Calculated properties

(100)-oriented Sc3SeS2 surface [Immm, orthorhombic], 5.5 Å thick film; r2SCAN; electronic DOS in a window of about ±0.2 eV centered on the Fermi energy: 0.586 states/eV per atom
Nb8Ni [I4/mmm, tetragonal]; r2SCAN; calculated E_gap: 0.00 eV
La2Ni3PtGe4 [P-4m2, tetragonal]; HISS; electronic DOS in a window of about ±0.4 eV centered on the Fermi energy: 0.408 states/eV per atom
YPt2GaGe [P4/nmm, tetragonal]; r2SCAN; electronic DOS in a window of about ±0.2 eV centered on the Fermi energy: 0.518 states/eV per atom
Mg4GaSn5 [P4/mmm, tetragonal]; PET-OMat-S (machine-learned potential); single-crystal elastic constant C44: 7.82 GPa; Poisson's ratio (Voigt–Reuss–Hill average): 0.394; longitudinal wave speed c_L in a polycrystal: 3.358 km s⁻¹; polycrystalline transverse sound velocity: 1.404 km s⁻¹; elastic-constant Debye temperature T_D: 163.7 K
Ru4Ir4Ni [I4/mmm], (100) surface, 8.0 Å film; HSE12s (remark: doubtful: it includes the strain energy of another functional's geometry); specific surface energy: 3.44 J m⁻²
(001)-oriented La2Pd2Au3 surface [C2/m, monoclinic], 6.7 Å thick film; LDA; work function Φ: 4.92 eV
BaMgAgGe2 [I-4m2, tetragonal], In on the Ge site (In_Ge), 1 of 18 replaced; GAM; electronic DOS in a window of about ±0.4 eV centered on the Fermi energy: 0.335 states/eV per atom
Zr2Pd2Cu2GaAl [P-4m2]; HSE06; electronic DOS in a window of about ±0.4 eV centered on the Fermi energy: 0.304 states/eV per atom
TiPt4Se5Te5 [P3m1, trigonal]; LDA; electronic DOS in a window of about ±0.4 eV centered on the Fermi energy: 0.439 states/eV per atom; largest local magnetic moment (spin contribution): 0.003 μB
(001)-oriented IrIn2O6 surface [P42/mnm, tetragonal], 19.7 Å thick film; HSE06 (remark: doubtful: it includes the strain energy of another functional's geometry); specific surface energy: 1.52 J m⁻²
Ca2RhNiGe2 [P-4m2, tetragonal]; PBEsol; electronic DOS in a window of about ±0.4 eV centered on the Fermi energy: 0.739 states/eV per atom
(110)-oriented Fe3Pd5 surface [P4/mmm, tetragonal], 5.7 Å thick film; PBEsol; work function Φ: 4.83 eV
(101)-oriented Au2In surface [I4/mcm, tetragonal], 13.6 Å thick film; PET-OMat-S (machine-learned potential); specific surface energy: 0.57 J m⁻²
LiLa4Ti3O12 [P-1, triclinic], neutral La on the Ti site (La_Ti) (site 2 of 3), calculated in a cell of 40 atoms; r2SCAN-L; electronic DOS in a window of about ±0.4 eV centered on the Fermi energy: 0.164 states/eV per atom; spin polarization P close to the Fermi level: 7.39 %; largest local magnetic moment (spin contribution): 0.054 μB
(110)-oriented Nb2VAu surface [P4/mmm, tetragonal], 9.1 Å thick film; PBEsol; specific surface energy: 2.07 J m⁻²
In2GaAl3Sb6 [Pmm2], neutral Ga-on-In antisite, 48-atom cell, from the pure elements; PET-MAD-S 1.6+D3(BJ) (machine-learned potential); formation energy: -0.04 eV
Zr4N5, (100)-oriented film, thickness ~11 Å, C replacing the outermost N atoms; LDA; work function Φ: 3.04 eV
Ta3TiC4, (11-20)-oriented film, approximately 8 Å thick, {110} in cubic notation, with vanadium replacing the outermost tantalum; PBEsol; average nearest-neighbor distance: 2.046 Å; z_max − z_min of the atomic positions: 6.173 Å; first-neighbor distance from a substitutional site to the film's host atoms: 1.924 Å
Ca2AgZn2P3 [P63/mmc, hexagonal], neutral P on the Zn site (P_Zn), 48-atom supercell, referenced to the pure elements; r2SCAN+rVV10 (remark: doubtful: it includes the strain energy of another functional's geometry); formation energy: 2.64 eV
Ag2Co2TeO6 [C2/m, monoclinic]; EV93; magnetization M: 0.55 μB/atom
NbMoW12Al2 [C2/m]; HISS; calculated E_gap: 0.00 eV
Y3Pd3ZnCd2 [Amm2, orthorhombic]; optPBE-vdW (remark: doubtful: it includes the strain energy of another functional's geometry); mixing energy relative to YPdZn and YPdCd in the P-62m structure: -2.729 meV/atom
HfTi3S2Se4Te2 [Cm, monoclinic]; r2SCAN+D3(BJ); average distance between Hf and its 6 nearest neighbours: 2.675 Å; average distance between Ti and its 6 nearest neighbours: 2.576 Å
LaPd4Sn2 [P42/mnm, tetragonal]; MACE-MPA-0 (machine-learned potential); single-crystal elastic constant C44: 37.01 GPa; Poisson's ratio (Voigt–Reuss–Hill average): 0.379; longitudinal wave speed c_L in a polycrystal: 3.766 km s⁻¹; polycrystalline transverse sound velocity: 1.664 km s⁻¹; elastic-constant Debye temperature T_D: 204.5 K
(110)-oriented FeCo4Al3 surface [P4/mmm, tetragonal], 10.0 Å thick film; PBEsol; magnetization M: 0.59 μB/atom
Ca2Ta2O7 [Fd-3m, cubic], Sb on the Ca site (Sb_Ca), 1 of 8 replaced; PBEsol; total magnetization of the cell: 0.999 μB; largest local magnetic moment (spin contribution): 0.082 μB
Cd5HgS3Te2Se [Cm, monoclinic]; PET-OMAD-S (machine-learned potential); polycrystalline transverse sound velocity: 1.607 km s⁻¹; elastic-constant Debye temperature T_D: 176.8 K
Ti4SnTe8 [R-3m, rhombohedral], neutral C interstitial defect (C_i), calculated in a cell of 26 atoms; HSE06 (remark: doubtful); total magnetization of the cell: 2 μB; largest local magnetic moment (spin contribution): 0.870 μB
(110)-oriented Zr2FePd surface [P4/mmm, tetragonal], 6.8 Å thick film; r2SCAN; average nearest-neighbor distance: 2.722 Å; film thickness measured between the outermost atomic centers: 4.665 Å; min. internuclear distance: 2.593 Å
Ba2Ga4PSe7 [C222, orthorhombic], near configuration; PBEsol (remark: doubtful: the moment doesn't fit the electron count, so bands are partly filled on this k-mesh); total magnetization of the cell: 1.387 μB; largest local magnetic moment (spin contribution): 0.276 μB
ordered Cd0.625Hg0.375Te [Cm, monoclinic], Zn on the Hg site (Zn_Hg) (site 1 of 3), 1 of 6 replaced; PBEsol; calculated HOMO-LUMO gap: 0.068 eV